First-principles data

Crystal & Symmetry & Functional & Remark & Formation energy [eV/atom] \\
\hline
NiCu2Zn & P4/mmm & HSE06 & doubtful: it includes the strain energy of another functional's geometry & -0.1 \\
MgHgTe$_{2}$ & P3m1 & r2SCAN+rVV10 & doubtful: it includes the strain energy of another functional's geometry & -0.6 \\
NaZnBi & P6$_{3}$mc & r2SCAN & doubtful: it includes the strain energy of another functional's geometry & -0.3 \\
CaTi2Ir3 & P4/mmm & MS1 & doubtful: it includes the strain energy of another functional's geometry & -0.7 \\
RbZnP & P4/nmm & PBEsol & - & -0.4 \\
FeIr7 & Fm-3m & HSE06 & not the ground state & -0.1 \\
manganese cobalt silver nitride MnCo2AgN & #123 & r2SCAN+rVV10 & - & -0.1 \\
BaSrCdB$_{2}$O$_{6}$ & Cm & LDA & - & -2.8 \\
CaYPt$_{2}$ & P4/mmm & LDA & - & -1.1 \\
MgZrRuCu & P4mm & PBEsol & - & -0.2 \\
Ta$_{4}$TiVN$_{6}$ & P$\bar{6}$ & rMS-RPBEl & - & -1.1 \\
TaMo$_{3}$ & Cmcm & r2SCAN & - & -0.1 \\
RbSi (rubidium monosilicide) & P3m1 & rev-vdW-DF2 & - & 0.1 \\
WTiSiGe3 & Amm2 & PET-OMAD-S (machine-learned potential) & - & -0.3 \\
Pt9Al2In & P-3m1 & r2SCAN & - & -0.6 \\
RbNbTe$_{2}$ & P$\bar{6}$m2 & r2SCAN & - & -0.7 \\